We ran DFT-PBEsol on Cr_W in hexagonal Mo2WC3 in P-6m2, No. 187 (sublattice concentration 1/4) (remark: doubtful: it includes the strain energy of another functional's geometry) and found that its substitution energy E_sub is 0.7 eV. We ran MACE-MPA-0+D3(BJ) (machine-learned potential) on C_N (site 2 of 4) in alpha-Si3N4 (sublattice concentration 1/16) and found that its substitution energy E_sub is 3.0 eV. When Al_Cu in tetragonal CuSn3O4 in P4mm, No. 99 (sublattice concentration 1/4) is calculated with DFT (LDA) (remark: doubtful: it includes the strain energy of another functional's geometry), the substitution energy E_sub is -3.9 eV. We ran optB88-vdW on Zr_Hf (site 4 of 5) in trigonal HfSSe in P3m1, No. 156 (sublattice concentration 1/15) (remark: doubtful: it includes the strain energy of another functional's geometry) and found that its substitution energy E_sub is -0.1 eV.